Simulation summary

According to DFT (LDA), TiN in P-6m2 has a density of states within about 0.2 eV of the Fermi energy of 0.940 states/eV per atom, an average electron speed at the Fermi level of 2.376 10⁵ m/s and a maximum atom-resolved spin moment of 0.000 μ_B.

According to hybrid DFT (HSE06), La6LuScO2 in Fm-3m (-1% biaxial strain in the (001) plane) has a density of states within about 0.2 eV of the Fermi energy of 0.668 states/eV per atom, a total energy per atom referenced to zero strain of 1.673 meV atom⁻¹ and a half-trace of the in-plane stress tensor (compression negative) of -1.002 GPa.